Calculated properties

According to r²SCAN ΔSCF on r²SCAN+rVV10 geometries, a surface Ni atom (bonded to 4 Si, and to Zr of the adsorbate; 0.1 Å below the adsorbate-free surface's top heavy atom) beside intact adsorbed Zr(NMe2)4 on bare Pnma-NiSi(010) (shortest cell edge along b) (coverage 0.44 per nm²) (remark: its lab check passed, but had no case like this; the thin slab distorts; the surface is metastable, as it has a lower form; partly dissociated, with a bond stretched by over 18%) has an E$_B$(Ni 2p3/2) − E$_B$(substrate Ni 2p3/2) of -0.63 eV, an initial-state component of the Ni 2p3/2 binding energy shift with respect to the substrate line of -0.74 eV and a Ni 2p3/2 final-state shift vs. the substrate line of 0.11 eV.